Computed values

1. β-Si3N4(0001) with 6.0 NH2 and 6.0 NH per nm², band of the antisymmetric Hf-N stretch of NH2 bonded to Hf (mixed with the rock of NH2 bonded to Hf; the lower in wavenumber of 2 such; one mode per cell) at the reacting site after the step N-H* + N-Hf(NH2)3* → (N)2Hf(NH2)2* + NH3 (earlier: HfCl4 binds at N-H and loses Cl as HCl, then NH3 replaces the grafted group's Cl with NH2, releasing HCl (three times)), 1.5 nm² cell: rev-vdW-DF2 (remark: not checked against measurements; the product may have lower forms) per-cell infrared absorption intensity for light polarized normal to the surface 2.2 km/mol
2. amorphous Ga-Zn oxide (Ga:Zn = 1:2), O atom (bonded to 1 Ga and 3 Zn at 1.85 to 2.10 Å) (the 2nd highest in coupling of 3 such), defect-free, quenched sample 7: LAK on r²SCAN geometries (remark: such values missed their lab check; a learned potential made the glass; the sign means little, as η is near 1) ¹⁷O quadrupolar coupling constant C_Q -2.00 MHz
3. aqueous Sc(OH)F(H2O)-OSc(OH)2(H2O) + HF reaction (Sc–O cleavage, Sc2O3 cluster model), with 3 extra explicit water molecules and 1 M etchant, route where the new group first attaches to the metal: PBE0-D3(BJ)/SMD//B3LYP-D4 (remark: this method missed its lab check; the change with temperature is unreliable; the metal has fewer neighbors than in many solids, so may react far more easily than its film; the metal may hold too few waters; ωB97M-V's barriers on metals are below measured ones; forms with a further bridge, which can be much lower, were left out) log10(k_Eyring/s⁻¹) per bond at 80 °C with 1 mol/L etchant 6.7
4. adsorbate-free NiAl(110), ordered monolayer of the carboxylic acid C13H26O2 (R-COOH → RCOO* + ½ H2, R = dodecyl), molecular coverage 4.33 nm⁻², 1 per periodic cell: optB88-vdW on rev-vdW-DF2 geometries (remark: not checked against measurements) per-molecule reaction energy ΔEr (from the uncoated surface and gaseous reactant, ΔEr < 0 favorable) -3.04 eV
5. aluminum nitride (AlN), substitutional B on the Al site paired with substitutional Ca on the Al site, charge -1, atom: N with 1 B at 1.45 Å, 2 Al at 1.87 Å and 1 Ca at 2.24 Å, 1.5 Å from the defect: r²SCAN ground-state q_Bader(N) -2.28 e, Δq_Bader(N) relative to the pristine bulk 0.12 e
6. Mn substituting for Sc at the Σ3 (112)[1-10] symmetric tilt grain boundary in L12 Al3Sc, 1.22 solute atoms per nm²: r²SCAN + Landauer transport (remark: this method missed its lab check on pure metals' clean boundaries; what a magnetic solute adds depends strongly on the functional; may not be converged) spin-up areal resistance 4.06 fΩ m², RA_↓ 3.62 fΩ m²
7. gallium nitride (GaN), substitutional Zn on the Ga site paired with substitutional Zn on the Ga site, charge 0, spin 1, about Cs symmetry, nucleus: Ga with 4 N at 1.92 to 1.95 Å, 3.7 Å from the atom with the most spin, mean of 2 alike: HSE (remark: probably depends on the cell's size; the isotropic part lacks core polarization) ⁶⁹Ga principal hyperfine coupling constant (smallest in magnitude) -23.1 MHz, middle principal value of A(⁶⁹Ga) by magnitude -24.4 MHz, ⁶⁹Ga principal hyperfine coupling constant (largest in magnitude) -25.2 MHz
8. hydroxylated α-Al2O3(0001) surface with 15.3 bridging OH groups per nm², band of the Hf-O stretch of O bonded to two Al and Hf (mixed with the Al-O stretch of O bonded to two Al and Hf; one mode per cell) at the reacting site after the step O-H* + HfBr4 → O-HfBr3* + HBr, lateral cell size 1.4 nm²: r²SCAN+rVV10 (remark: not checked against measurements; the product may have lower forms) per-cell infrared absorption intensity for light polarized normal to the surface 130 km/mol